Computed values

skinnerite (Cu$_{3}$SbS$_{3}$)
functional: r2SCAN shifted to the HSE06 gap
refractive index in the long-wavelength limit: 2.92
clamped-ion dielectric permittivity ε(∞): 8.55
refractive index at 589 nm: 3.36
birefringence Δn at long wavelengths: 0.192
double refraction for 589 nm light: 0.289
optical absorption edge at 1 μm⁻¹ (direct transitions only): 2.07 eV

monoclinic Rb$_{2}$CdUSe$_{4}$ (rubidium cadmium uranium selenide) (space group P2/m)
functional: r2SCAN+rVV10 shifted to the HSE06 gap
refractive index in the long-wavelength limit: 2.24
clamped-ion dielectric permittivity ε(∞): 5.00
refractive index at 589 nm: 2.35
birefringence Δn at long wavelengths: 0.173
double refraction for 589 nm light: 0.248
optical absorption edge at 1 μm⁻¹ (direct transitions only): 2.91 eV

h-MnScO$_{3}$
functional: r2SCAN+U shifted to the HSE06 gap
refractive index in the long-wavelength limit: 2.14
clamped-ion dielectric permittivity ε(∞): 4.60
refractive index at 589 nm: 2.24
birefringence Δn at long wavelengths: 0.126
double refraction for 589 nm light: 0.111
optical absorption edge at 1 μm⁻¹ (direct transitions only): 2.74 eV

triclinic BiCuW$_{2}$O$_{8}$ (bismuth copper tungsten oxide) (space group P$\bar{1}$)
functional: r2SCAN shifted to the HSE06 gap with spin–orbit coupling
refractive index in the long-wavelength limit: 2.42
clamped-ion dielectric permittivity ε(∞): 5.88
refractive index at 589 nm: 2.75
birefringence Δn at long wavelengths: 0.371
double refraction for 589 nm light: 0.638
optical absorption edge at 1 μm⁻¹ (direct transitions only): 2.04 eV

trigonal CaPbMnCl$_{6}$ (calcium lead manganese chloride) (space group P$\bar{3}$1c)
functional: r2SCAN+U+rVV10 shifted to the HSE06 gap
refractive index in the long-wavelength limit: 1.86
clamped-ion dielectric permittivity ε(∞): 3.47
refractive index at 589 nm: 1.91
birefringence Δn at long wavelengths: 0.016
double refraction for 589 nm light: 0.016
Abbe number V$_{d}$: 27

cubic Ra$_{2}$CaPoO$_{6}$ (space group Fm$\bar{3}$m)
functional: r2SCAN shifted to the HSE06 gap
refractive index in the long-wavelength limit: 1.98
clamped-ion dielectric permittivity ε(∞): 3.94
refractive index at 589 nm: 2.04
Abbe number V$_{d}$: 25
optical absorption edge at 1 μm⁻¹ (direct transitions only): 3.58 eV
computed optical absorption onset relative to E$_{g}$: 0.46 eV

tetragonal K$_{3}$TlBr$_{4}$ (potassium thallium bromide) (space group I4/mmm)
functional: r2SCAN shifted to the HSE06 gap with spin–orbit coupling
refractive index in the long-wavelength limit: 1.80
clamped-ion dielectric permittivity ε(∞): 3.23
refractive index at 589 nm: 1.86
birefringence Δn at long wavelengths: 0.039
double refraction for 589 nm light: 0.060
Abbe number V$_{d}$: 16

Li2MgSiSe4 (space group Pmn21)
functional: r2SCAN shifted to the HSE06 gap
refractive index in the long-wavelength limit: 2.15
clamped-ion dielectric permittivity ε(∞): 4.63
refractive index at 589 nm: 2.24
birefringence Δn at long wavelengths: 0.014
double refraction for 589 nm light: 0.017
Abbe number V$_{d}$: 18

triclinic K$_{4}$CuGe$_{2}$O$_{7}$ (space group P$\bar{1}$)
functional: r2SCAN shifted to the HSE06 gap
refractive index in the long-wavelength limit: 1.59
clamped-ion dielectric permittivity ε(∞): 2.53
refractive index at 589 nm: 1.61
birefringence Δn at long wavelengths: 0.086
double refraction for 589 nm light: 0.096
Abbe number V$_{d}$: 43

orthorhombic Na$_{2}$TmReN$_{4}$ (sodium thulium rhenium nitride) (space group Pmn2$_{1}$)
functional: r2SCAN shifted to the HSE06 gap
refractive index in the long-wavelength limit: 2.23
clamped-ion dielectric permittivity ε(∞): 4.98
refractive index at 589 nm: 2.35
birefringence Δn at long wavelengths: 0.151
double refraction for 589 nm light: 0.186
Abbe number V$_{d}$: 14

tetragonal Rb2PdI4 (space group P4/mmm)
functional: r2SCAN+rVV10 shifted to the HSE06 gap
refractive index in the long-wavelength limit: 1.95
clamped-ion dielectric permittivity ε(∞): 3.82
refractive index at 589 nm: 2.09
birefringence Δn at long wavelengths: 0.334
double refraction for 589 nm light: 0.485
optical absorption edge at 1 μm⁻¹ (direct transitions only): 2.78 eV

trigonal MnBPO$_{4}$(OH)$_{2}$ (space group P3$_{2}$21)
functional: r2SCAN+U shifted to the HSE06 gap
refractive index in the long-wavelength limit: 1.61
clamped-ion dielectric permittivity ε(∞): 2.60
refractive index at 589 nm: 1.63
birefringence Δn at long wavelengths: 0.017
double refraction for 589 nm light: 0.017
Abbe number V$_{d}$: 78

Y2CdF8 (space group C2/m)
functional: r2SCAN shifted to the HSE06 gap
refractive index in the long-wavelength limit: 1.58
clamped-ion dielectric permittivity ε(∞): 2.50
refractive index at 589 nm: 1.59
birefringence Δn at long wavelengths: 0.032
double refraction for 589 nm light: 0.033
Abbe number V$_{d}$: 90

orthorhombic KNb$_{3}$O$_{8}$ (potassium triniobate) (space group Pmmn)
functional: r2SCAN shifted to the HSE06 gap
refractive index in the long-wavelength limit: 1.97
clamped-ion dielectric permittivity ε(∞): 3.88
refractive index at 589 nm: 2.02
birefringence Δn at long wavelengths: 0.097
double refraction for 589 nm light: 0.101
Abbe number V$_{d}$: 27

tetragonal RbNa$_{2}$VS$_{4}$ (rubidium sodium vanadium sulfide) (space group I$\bar{4}$2m)
functional: r2SCAN+rVV10 shifted to the HSE06 gap
refractive index in the long-wavelength limit: 2.17
clamped-ion dielectric permittivity ε(∞): 4.72
refractive index at 589 nm: 2.43
birefringence Δn at long wavelengths: 0.022
double refraction for 589 nm light: 0.001
optical absorption edge at 1 μm⁻¹ (direct transitions only): 2.41 eV

tetragonal Ba$_{2}$CaCu$_{2}$ZnO$_{6}$ (space group P4/mmm)
functional: r2SCAN shifted to the HSE06 gap
refractive index in the long-wavelength limit: 2.27
clamped-ion dielectric permittivity ε(∞): 5.14
refractive index at 589 nm: 2.66
birefringence Δn at long wavelengths: 0.373
double refraction for 589 nm light: 0.827
optical absorption edge at 1 μm⁻¹ (direct transitions only): 2.59 eV

hexagonal Cs$_{2}$NaAu$_{3}$(CN)$_{6}$ (space group P6$_{3}$/mmc)
functional: r2SCAN shifted to the HSE06 gap
refractive index in the long-wavelength limit: 1.84
clamped-ion dielectric permittivity ε(∞): 3.38
refractive index at 589 nm: 1.93
birefringence Δn at long wavelengths: 0.220
double refraction for 589 nm light: 0.169
Abbe number V$_{d}$: 11

monoclinic UOBr$_{3}$ (uranium oxide tribromide) (space group C2/m)
functional: r2SCAN+rVV10 shifted to the HSE06 gap
refractive index in the long-wavelength limit: 2.10
clamped-ion dielectric permittivity ε(∞): 4.40
refractive index at 589 nm: 2.21
birefringence Δn at long wavelengths: 0.268
double refraction for 589 nm light: 0.313
optical absorption edge at 1 μm⁻¹ (direct transitions only): 2.87 eV

cubic Cs$_{2}$PrNpO$_{6}$ (cesium praseodymium neptunium oxide) (space group Fm$\bar{3}$m)
functional: r2SCAN shifted to the HSE06 gap
remark: 4f levels left out
refractive index in the long-wavelength limit: 2.07
clamped-ion dielectric permittivity ε(∞): 4.29
refractive index at 589 nm: 2.15
Abbe number V$_{d}$: 18
optical absorption edge at 1 μm⁻¹ (direct transitions only): 3.91 eV
computed optical absorption onset relative to E$_{g}$: 0.87 eV

BaCa2PuCl8 (space group P2/m)
functional: r2SCAN+rVV10 shifted to the HSE06 gap
refractive index in the long-wavelength limit: 1.79
clamped-ion dielectric permittivity ε(∞): 3.21
refractive index at 589 nm: 1.81
birefringence Δn at long wavelengths: 0.150
double refraction for 589 nm light: 0.064
optical absorption edge at 1 μm⁻¹ (direct transitions only): 1.69 eV

tetragonal LaCuTa$_{2}$O$_{7}$Cl (space group P4/mmm)
functional: r2SCAN shifted to the HSE06 gap
refractive index in the long-wavelength limit: 2.07
clamped-ion dielectric permittivity ε(∞): 4.30
refractive index at 589 nm: 2.17
birefringence Δn at long wavelengths: 0.008
double refraction for 589 nm light: 0.061
Abbe number V$_{d}$: 11

tetragonal Gd$_{2}$Cu$_{2}$O$_{2}$SeS (space group P4mm)
functional: r2SCAN shifted to the HSE06 gap
refractive index in the long-wavelength limit: 2.58
clamped-ion dielectric permittivity ε(∞): 6.66
refractive index at 589 nm: 2.76
birefringence Δn at long wavelengths: 0.095
double refraction for 589 nm light: 0.139
optical absorption edge at 1 μm⁻¹ (direct transitions only): 2.66 eV

monoclinic UO$_{2}$(IO$_{3}$)$_{2}$ (uranyl(VI) iodate) (space group P2$_{1}$/c)
functional: r2SCAN shifted to the HSE06 gap with spin–orbit coupling
refractive index in the long-wavelength limit: 1.98
clamped-ion dielectric permittivity ε(∞): 3.90
refractive index at 589 nm: 2.03
birefringence Δn at long wavelengths: 0.169
double refraction for 589 nm light: 0.192
Abbe number V$_{d}$: 26

triclinic C$_{7}$H$_{11}$ClCuN$_{2}$O (space group P$\bar{1}$)
functional: r2SCAN+rVV10 shifted to the HSE06 gap
refractive index in the long-wavelength limit: 1.71
clamped-ion dielectric permittivity ε(∞): 2.91
refractive index at 589 nm: 1.74
birefringence Δn at long wavelengths: 0.203
double refraction for 589 nm light: 0.234
Abbe number V$_{d}$: 26